DFT-r2SCAN gives Eu2HoTaO6 (P21/c) a magnitude of the Eu spin magnetic moment with spin-orbit coupling, excluding Ho 4f moments of 6.63 μB.
DFT-r2SCAN predicts that Ca3Ag4Sn4 (Immm) has an unscreened Drude plasma energy of 4.60 eV, a lowest of the three principal unscreened plasma energies of 2.10 eV, a lowest plasmon excitation energy of 11.55 eV, a plasmonic figure of merit −ε′/ε″ at 633 nm of 0.04, an α_s (opaque sample) of 41 % and a visible light transmission (VLT) through a 10 nm film of 28 %.